Simulation summary

Within DFT (LDA), the MnNiAl(11-20) surface (P63/mmc, no. 194) (8.3 Å slab) (remark: doubtful: it includes the strain energy of another functional's geometry) is found to have a surface energy of 2.49 J/m².

Within DFT-PBEsol, the neutral point defect N_{i} in TiTaAl6 (P4/mmm, no. 123) (32-atom cell, μi = μi(pure element)) is found to have a formation energy of -0.63 eV.

Within PET-OMat-S (machine-learned potential), the point defect Ga_{Zn} (site 1 of 4) in CdZn4SSe4 (Cm, no. 8) (substitution level 1/12) is found to have an energy of substitution of 0.99 eV.

Within DFT-PBE, Ag2As2S3TeSe2 (Cm, no. 8) is found to have a near-Fermi-level density of states (DOS, window half-width ≈ 0.4 eV) of 0.296 states/eV per atom.

A neutral W vacancy in WCrO4 (P-421m) (24-atom cell) was studied in DFT (r2SCAN), where its net spin magnetization integrated over the cell equals 2 Bohr magnetons and its largest local magnetic moment (spin contribution) equals 2.595 Bohr magnetons.

A film with its surfaces parallel to the (010) planes of TaWSi4 (film thickness ca. 8 Å, Miller indices {001} in the underlying tetragonal lattice, Ge substitution at the outermost Si positions) was studied in LDA (VWN) (remark: doubtful), where its near-Fermi-level density of states (DOS, window half-width ≈ 0.2 eV) equals 0.441 states/eV per atom.

The point defect In_{Si} (site 1 of 2) in HfZrSi2O8 (I-4, no. 82) (substitution level 1/4) was studied in LAK (remark: doubtful: it includes the strain energy of another functional's geometry), where its energy of substitution equals 6.07 eV.

A sheet of orthorhombic GeS (Pnma) (4 layers) was studied in DFT (LDA), where its electron band mass equals 2.36 m0.

In3Al3AsP2Bi3 (Cm) was studied in DFT-PBEsol (remark: doubtful: it includes the strain energy of another functional's geometry), where its mixing energy relative to InAlAsBi and InAlPBi in the R3m structure equals -0.550 meV/atom.

the NaKCl2(11-20) surface (R-3m, no. 166) (4.3 Å slab) was studied in DFT-PBE, where its surface energy equals 0.20 J/m².

The (001) surface of rammelsbergite (NiAs2) (Pnnm) (8.9 Å film) was studied in r²SCAN+rVV10 (remark: doubtful: it includes the strain energy of another functional's geometry), where its surface energy equals 1.37 J/m².

Within r²SCAN+rVV10, the neutral point defect Hf_{Ga} in HfAgGa2 (P4/mmm, no. 123) (32-atom supercell) is found to have a near-Fermi-level density of states (DOS, window half-width ≈ 0.4 eV) of 0.396 states/eV per atom.